Computed values

Ru (P6₃/mmc), ordered alloy with Ni on 1 of 16 Ru sites, Ru₁₅Ni (P-6m2), uncharged cell | GGA-PBEsol | mean lattice parameter ⟨a⟩ (host-cell basis) 2.682 Å | average lattice parameter c referred to the host unit cell 4.230 Å